compound, symmetry, system, method, result
HfGeO4, I-4m2, -, SevenNet-l3i5 (machine-learned potential), wavenumber of the lowest-lying optical phonon at the Brillouin zone centre (negative if imaginary) 126.2 1/cm
ordered In0.5Ga0.5Se, -, "two-dimensional crystal, ε_yy = +1.6%, other strain components zero, y in-plane and ⊥ shortest lattice vector", PET-OMat-S (machine-learned potential), wavenumber of the lowest-lying optical phonon at the Brillouin zone centre (negative if imaginary) 41.49 1/cm
LiSrIn3P4, P-43m, -, MACE-MPA-0 (machine-learned potential), wavenumber of the lowest-lying optical phonon at the Brillouin zone centre (negative if imaginary) 51.31 1/cm
beta-LiAl, -, -, GGA-PBE, wavenumber of the lowest-lying optical phonon at the Brillouin zone centre (negative if imaginary) 275.9 1/cm
GaAsP2S6, R3, lattice fixed to that of GaAsP2Se6, r²SCAN+rVV10, wavenumber of the lowest-lying optical phonon at the Brillouin zone centre (negative if imaginary) -61.94 1/cm
Sb2Te3, R-3m, -, CHGNet 0.3.0+D3(BJ) (machine-learned potential), wavenumber of the lowest-lying optical phonon at the Brillouin zone centre (negative if imaginary) 14.50 1/cm
Cd2GeSiO6, R3, "uniaxial ε_[0001] = +2.4%, ε_⊥ = 0", GGA-PBEsol, wavenumber of the lowest-lying optical phonon at the Brillouin zone centre (negative if imaginary) 103.4 1/cm; mean clamped-ion dielectric constant 4.551; direction-averaged n(0) 2.133; birefringence (n_e − n_o) 0.091
TiNiSn, F-43m, on the lattice of HfNiSn, PET-OMat-S+D3(BJ) (machine-learned potential), wavenumber of the lowest-lying optical phonon at the Brillouin zone centre (negative if imaginary) 198.1 1/cm
ordered Sn0.25Si0.75, R3m, lattice fixed to that of GeSi3, GFN1-xTB (tight binding), wavenumber of the lowest-lying optical phonon at the Brillouin zone centre (negative if imaginary) 26.51 1/cm
cubic BaZrO3, Pm-3m, uniaxial strain ε = -1.2% along [111], PET-MAD-S 1.6 (machine-learned potential), wavenumber of the lowest-lying optical phonon at the Brillouin zone centre (negative if imaginary) 104.7 1/cm
GaAlAsSb, P3m1, lattice fixed to that of GaAlPSb, DFT-LDA, wavenumber of the lowest-lying optical phonon at the Brillouin zone centre (negative if imaginary) 42.01 1/cm
Hf3TiS8, P2/m, -, SevenNet-l3i5+D3(BJ) (machine-learned potential), wavenumber of the lowest-lying optical phonon at the Brillouin zone centre (negative if imaginary) 53.40 1/cm
Cs2AgYCl6, Fm-3m, lattice fixed to that of Cs2NaYCl6, GGA-PBEsol, wavenumber of the lowest-lying optical phonon at the Brillouin zone centre (negative if imaginary) 13.04 1/cm; mean clamped-ion dielectric constant 3.259; direction-averaged n(0) 1.805; birefringence (n_e − n_o) 0.000
Y2Zr2O5Se2, I4/mmm, 4 GPa, GGA-PBEsol, wavenumber of the lowest-lying optical phonon at the Brillouin zone centre (negative if imaginary) 57.93 1/cm; mean clamped-ion dielectric constant 6.084; direction-averaged n(0) 2.467
ordered MgS0.5Se0.5, P63mc, -, SevenNet-l3i5 (machine-learned potential), wavenumber of the lowest-lying optical phonon at the Brillouin zone centre (negative if imaginary) 44.46 1/cm
ZrSSe, P3m1, uniaxial strain ε = -1.2% along [11-20], optB88-vdW, wavenumber of the lowest-lying optical phonon at the Brillouin zone centre (negative if imaginary) 109.5 1/cm
Ba2Sn3, Immm, -, GGA-PBE, wavenumber of the lowest-lying optical phonon at the Brillouin zone centre (negative if imaginary) 37.95 1/cm
ordered Si0.5Ge0.25Sn0.25, P-4m2, -, revPBE, wavenumber of the lowest-lying optical phonon at the Brillouin zone centre (negative if imaginary) 80.78 1/cm
MoSe2, -, two-dimensional crystal, PET-OMat-S (machine-learned potential), wavenumber of the lowest-lying optical phonon at the Brillouin zone centre (negative if imaginary) 161.8 1/cm
Cd3Zn3C2Se2, Cmm2, -, PET-MAD-S 1.6 (machine-learned potential), wavenumber of the lowest-lying optical phonon at the Brillouin zone centre (negative if imaginary) -30.25 1/cm
Co2PtNi, Pmmm, -, GGA-PBE, wavenumber of the lowest-lying optical phonon at the Brillouin zone centre (negative if imaginary) 112.8 1/cm
Fe2Co3Ni3, Pmmm, -, PET-OMat-S (machine-learned potential), wavenumber of the lowest-lying optical phonon at the Brillouin zone centre (negative if imaginary) 154.5 1/cm
TiSiO4, Cmmm, lattice fixed to that of SnSiO4, MACE-MPA-0 (machine-learned potential), wavenumber of the lowest-lying optical phonon at the Brillouin zone centre (negative if imaginary) -65.88 1/cm
hexagonal Na3Sb, P63/mmc, (0001)-plane biaxial strain: +1.6%, GGA-PBEsol, wavenumber of the lowest-lying optical phonon at the Brillouin zone centre (negative if imaginary) 41.99 1/cm